Simulation summary

A gallium–boron defect pair ($\mathrm{Ga_{Al}}$–$\mathrm{B_{Al}}$) in wurtzite AlN (#186) (charge +1, spin 1/2, about C1 symmetry, nucleus: Al with 4 N at 1.86 to 1.88 Å, 1.88 Å from the atom with the most spin, the lower in isotropic coupling's size of 2 such) was studied in HSE06 hybrid DFT, where its net unpaired spin inside the atomic Voronoi polyhedron equals 0.000 electrons, its s contribution to the site's PAW-sphere spin magnetisation equals -0.003 electrons, its N$_p$↑ − N$_p$↓ in the atom's PAW sphere equals -0.005 electrons and its d-projected spin magnetization within the atom's PAW sphere equals 0.005 electrons.